Computed values

Calculations on a N–Au defect pair (N_Si–Au_Si) in silicon-I (charge -1, spin 1/2, about Cs symmetry, nucleus: Si with 4 Si at 2.36 Å, 5.87 Å from the atom with the most spin, mean of 2 alike) with r2SCAN on HSE06 geometries (remark: the isotropic part lacks core polarization) yield a ²⁹Si Fermi contact term of -12.4 MHz and a ²⁹Si anisotropic HFCC A_aniso (A∥ = A_iso + 2A_aniso) of -2.00 MHz.
Calculations on W on Ti's site in TiN in Fm-3m with r2SCAN yield a net Bader charge of tungsten of 1.77 e, a W site moment, m(W) of 0.0 Bohr magnetons, a trace of the relaxation volume tensor of 1.1 Å3 and a nearest W–N separation of 2.14 Å.
Calculations on the gas-phase dissociation BCl(NH3) → B(NH3) + Cl with CCSD(T)//ωB97X-D3(BJ) (remark: not checked against measurements) yield a 0 K bond dissociation energy of 4.88 eV.
With transition-state theory on optB88-vdW//r2SCAN+rVV10, we obtain for the reaction Ru(EtCp)2 → C14H17Ru* + H* (by C-H scission; Ru(EtCp)2 = bis(ethylcyclopentadienyl)ruthenium) at a full inhibitor layer of acetylacetone (enol) (bound by Hacac → C5H7O2* + ½ H2; 2.7 per nm²) on pristine W(110) (10 Pa gas pressure, 1.48 nm² cell) (remark: not checked against measurements; an unconfirmed saddle; with estimated vibrations) an Arrhenius activation energy for reaction from the adsorbed state (250 °C) of 1.80 eV, a log10[k(250 °C)/s⁻¹] for the adsorbed precursor state reacting of -4.7, a base-10 logarithm of the reverse rate coefficient in s⁻¹ at 250 °C of 9.3 and a log10 γ (γ = reaction probability per collision) at 250 °C of -14.8.
With ωB97M-V/SMD//B3LYP-D4 with 12 explicit outer waters, we obtain for aqueous [Zn(CH3S)(H2O)4]⁺ (trigonal bipyramidal, singlet, ligand bound by 1 thiol S; ligand, in any protonation state: methanethiolate) a summed IAO partial charge of the outer waters of 0.27 e.
With r2SCAN+rVV10, we obtain for an S atom (bonded to 2 O, and to O of the surface) of intact adsorbed SO2 on Ir(111)-(2×2) with 0.25 ML of O in fcc sites (areal coverage of 0.98 per square nanometer) (remark: a bond of the surface opens) a bonded S–O distance of 1.54 Å, an interatomic distance of the S-O bond (adsorbate to substrate) of 1.54 Å and a z coordinate relative to the highest non-hydrogen atom of the slab without adsorbate of 1.4 Å.
Calculations on incorporated water (one molecule, as H2O or two hydroxyls) in amorphous In-Ga-Zn-O with [In]:[Ga]:[Zn] = 1:3:2 (Fermi level at the conduction band minimum, against water vapour) with r2SCAN (remark: a learned potential made the glass; not checked against measurements, and a related check on crystals missed; without dispersion) yield a standard deviation over sites beside voids of the formation energy (charge 0, as two hydroxyls) of 0.28 eV and a standard deviation over sites beside voids of the formation energy (charge 0, as a whole molecule) of 0.20 eV.
Calculations on a Ru atom (bonded to 7 C) of intact adsorbed tricarbonyl(2,3-dimethylbutadiene)ruthenium on Mo(110)-(2×1)-O (θ = 1/2, 3-fold hollow sites) (areal coverage of 0.89 per square nanometer) with PBEsol ΔSCF on r2SCAN+rVV10 geometries (remark: its lab check passed, but had no case like this; its calibration, in a metal, may not carry over; at best metastable, as a reacted form is lower; less sure for a transition metal in a compound) yield an E_B(Ru 3d5/2) (E_F = 0, calibrated to one experimental line) of 280.57 eV.
Calculations on an O atom (bonded to 2 In and 1 Ga; to 3 In and 1 Ga without the defect; 2.33 Å from the defect) at an O vacancy (charge 0; the missing O was bonded to 2 In and 1 Ga; nearest metals Ga at 1.6 Å, In at 1.9 Å, In at 2.6 Å, In at 3.5 Å and In at 3.7 Å) in amorphous In-Ga-Zn-O (In:Ga:Zn = 3:1:1) with HSE06 on r2SCAN geometries (remark: such values missed their lab check; a learned potential made the glass; it may ionize in a larger cell) yield a C_Q(¹⁷O) of 4.14 MHz.
Calculations on ZrO₂ in the monoclinic P21/c phase with cation-site fractions of 12.5% La and 6.25% Ge and a compensating O-site vacancy fraction of 3.12% (fully relaxed Zr₂₆La₄Ge₂O₆₂ supercell, one special quasi-random structure) with HSE06 (remark: not checked against measurements; the monoclinic phase is strongly distorted) yield a direction-averaged optical permittivity of 4.37.
With RPBE ΔSCF on r2SCAN+rVV10 geometries, we obtain for a surface Co atom (bonded to 9 Co, and to Cl of the adsorbate; 0.1 Å above the adsorbate-free surface's top heavy atom; one of 3 alike) beside reacted AlMe2Cl (split into CH3Al (on Co), CH3 (on Co) and Cl (on Co)) on bare Co(0001) surface (areal coverage of 1.19 per square nanometer) (remark: its lab check passed, but had no case like this; other products may be lower; about the mean of a spin-split line) a Co 2p3/2 binding energy shift relative to the substrate peak of -0.20 eV.
With r2SCAN-D4/SMD//B3LYP-D4 with 12 explicit outer waters, we obtain for the aqueous complexation reaction [Ga(H₂O)₆]³⁺ + NO₃⁻ = [Ga(NO₃)(H₂O)₅]²⁺ + H₂O (ligand, in any protonation state: nitrate) (remark: the same calculation in ωB97M-V/SMD missed its lab check; the method's mean absolute error on like measurements is 1.9 log units) a base-10 logarithm of the binding constant K at 25 °C of 0.2.
With r2SCAN+rVV10, we obtain for a freestanding (001)-oriented ZrO₂ thin film 6 cation layers thick, cut from the ferroelectric orthorhombic Pca2_1 phase (polar axis along c, 1×2 cell, OH⁻ added to the positive face and H⁺ to the negative face, 3 of each per 53 Å² cell) (remark: not checked against measurements) a bulk energy of the parent phase with respect to monoclinic P21/c bulk of 34.8 meV per cation.
Calculations on Sr(C5Me5)2 adsorbed on α-cristobalite SiO2(101) with 4.9 single silanols per nm² (undissociated, 0.61 molecules/nm²) with HSE06-D3//r2SCAN+rVV10 (remark: the same calculation in r2SCAN+rVV10 missed its lab check; at best metastable, as a reacted form is lower in r2SCAN+rVV10) yield an adsorption energy, defined as E(adsorbate/surface) − E(surface) − E(free adsorbate) of -1.35 eV.
Calculations on an As atom (in AsH; bonded to H, and to 2 Ru and Al of the surface) of reacted AsH3 (split into AsH (on Al and Ru) and 2 × H (on Ru)) on clean RuAl(110) (areal coverage of 1.00 per square nanometer) with r2SCAN ΔSCF on r2SCAN+rVV10 geometries (remark: not checked against measurements; other products may be lower) yield an As 3d5/2 binding energy shift relative to As bonded to 3 H in gas-phase AsH₃, with the work function of the adsorbate-free surface added of -3.72 eV, an initial-state As 3d5/2 CLS vs As bonded to 3 H in AsH₃(g), after adding Φ of the adsorbate-free surface of 0.45 eV and a core-hole screening part of ΔE_B(As 3d5/2) relative to As coordinated by 3 H in AsH₃(g), with the adsorbate-free work function Φ added of -4.17 eV.
Calculations on interstitial B at the (211) twin boundary in θ-CuAl2 (one impurity atom per 0.74 nm²) with r2SCAN (remark: not checked against measurements) yield a Δ(2γ_int) per solute atom in the Rice-Wang model, solute at its most stable site on either fracture surface (negative = embrittling) of 0.25 eV, a solute-induced change in work of separation, with the solute at its most stable site on either fracture surface of 0.05 J/m^2 and a free surface segregation energy E_seg (bulk CuAl₂ interstitial reference, solute in its lowest-energy site on either fracture surface, exothermic negative) of -0.37 eV.
With r2SCAN, we obtain for a Ga dangling bond (backed by two As and one O) near the interface of Al2O3 on Ga-terminated GaAs(001) (0.8 Å into the GaAs from interface 1, the upper cation-terminated (001) face of GaAs against Al2O3, total charge 0, reaction: Ga• + H2 → Ga-H + H) (remark: one path at one site in one model; the released atom ends up bonded, not free; the H2 is bound to the site; not checked against measurements) a forward reaction barrier of 0.67 eV, an energy of the transition state relative to the final state of 0.81 eV and a reaction energy ΔE_r (E_FS − E_IS) of -0.14 eV.
Calculations on a pseudomorphic Au film on Ru(0001) with r2SCAN+rVV10 (remark: this method missed its lab check on wetting) yield a layer 1 addition energy per atom, relative to the equilibrium bulk metal (negative: wets) of -0.41 eV, a ΔE per atom for adding monolayer 2 from unstrained bulk metal of 0.02 eV, a ΔE per atom for adding monolayer 3 from unstrained bulk metal of 0.13 eV, a Δγ = (E_ML/sub − E_sub − N E_bulk)/A of -1.05 J/m^2, an E_b per atom at 1 ML vs. free atoms (positive = bound) of 4.23 eV and a burial energy per atom of the first monolayer, below the substrate's top layer of 1.41 eV.
With PBEsol, we obtain for the Ni vacancy on Al-terminated CsCl-type NiAl(100) (ideal cut, lowest-energy termination) (remark: not checked against measurements; this ideal face wouldn't be stable in equilibrium) an effective formation energy at 300 °C relative to the stoichiometric bulk crystal of 0.42 eV.
Calculations on the removal of one surface atom as PF3(g) on initially bare InP(110), after adsorbing 8.2 F per nm² (1.47 nm² cell) with HSE06//r2SCAN+rVV10 (remark: not checked against measurements; a rebuilt layer, which a real surface needn't reach; an upper bound) yield a removal energy at the easiest site found, with any ligands taken from the surface of 1.03 eV.
Calculations on the reaction Si(nPr)Cl3 → SiC3H7Cl2* + Cl* (Si(nPr)Cl3 = trichloro(propyl)silane) on amorphous Al₂O₃ film surface with an areal OH density of 7.2/nm² (10 Pa gas pressure, 1.11 nm² cell) with transition-state theory on ωB97M-V//r2SCAN+rVV10 (remark: r2SCAN+rVV10 missed its lab check on sticking probabilities; includes a surface proton's move; one patch of a glass that a learned potential made; other bonds change too; the product can fall back, so it assumes a further step that takes 1 s; the slab has a lower form; with estimated vibrations) yield a log10 of the net turnover frequency in s⁻¹ at 150 °C, neglecting competing reactions of 2.4, a log10 of the net turnover frequency in s⁻¹ at 250 °C, neglecting competing reactions of 0.1, a log10 of the net turnover frequency in s⁻¹ at 350 °C, neglecting competing reactions of -2.3 and a log10 of the net turnover frequency in s⁻¹ at 450 °C, neglecting competing reactions of -4.1.
Calculations on a Ga atom (bonded to 4 O; 3.81 Å from the defect) at interstitial H (charge -1; as H on metal; nearest metals Ga at 1.6 Å, In at 2.9 Å, Zn at 2.9 Å, In at 3.1 Å and Zn at 3.1 Å) in reduced-density amorphous InGaZnO₄ (ρ = 4.75 g cm⁻³) with HSE06 on r2SCAN geometries (remark: such values missed their lab check; a learned potential made the glass; the structure isn't a minimum in HSE06; usually not the lowest form at this charge; includes a lasting rearrangement of the glass) yield a NQCC C_Q for Ga-71 of -18.0 MHz.
Calculations on zincblende ZnO with 25% Cd cation substitution (fully relaxed Zn₃₆Cd₁₂O₄₈ supercell, one special quasi-random structure) with r2SCAN (remark: not checked against measurements) yield a relative energy with respect to the wurtzite phase of 22.6 meV per formula unit.
Calculations on Sc-doped layered hexagonal GaN (58.3% of cation sites, layers held flat) (fully relaxed Sc₂₈Ga₂₀N₄₈ supercell, one special quasi-random structure) with r2SCAN+rVV10 yield a Bader charge of Sc (average) of 1.89 e, a Bader charge of Ga (average) of 1.65 e and a Bader charge of N (average) of -1.79 e.